FrAsH (C2/m), (010) slab, 8.6 Å thick / HSEsol (remark: doubtful: it includes the strain energy of another functional's geometry) / surface energy γ: 0.4 J/m^2
Nb$_3$Mo$_2$Ru intermetallic (Cmmm), (010) slab, 13.5 Å thick / PET-OMat-S (machine-learned potential) / surface energy γ: 2.4 J/m^2